compound, case, method, remark, adsorption energy (negative if bound) [eV]
Sn(NMe2)4 adsorbed on amorphous SiO2 with 4.1 Si-CH3 per nm², "undissociated, 0.69 molecules/nm²", r2SCAN+rVV10, "not checked against measurements; one small patch, and a learned potential made the glass", -0.78